At the DFT-LDA level, Ba:HfO2 in the antipolar Pbca phase, 3.12 cation% Ba, with compensating V_O on 1.56% of O sites (clamped to the polar phase's (111) plane at -1% biaxial strain, in its own lowest orientation, one quasi-random Hf31BaO63 cell) (remark: not checked against measurements) shows an energy difference from the polar Pca2_1 film, E − E_film(Pca2_1) of -23.4 meV per formula unit.
According to transition-state theory on optB88-vdW//r2SCAN+rVV10, the reaction Hf(NMe2)4 → Hf(NMe2)3* + NMe2* (with further changes of bonds; Hf(NMe2)4 = tetrakis(dimethylamido)hafnium) on surface-hydroxylated (-111)-oriented monoclinic HfO2 carrying 2.3 terminally bound and 2.3 bridged OH per nm² (1.31 nm² cell, gas at 10 Pa) (remark: r2SCAN+rVV10 missed its lab check on sticking probabilities; with estimated vibrations) has a log10 of the rate constant from the adsorbed state in s⁻¹ at 250 °C of 6.2.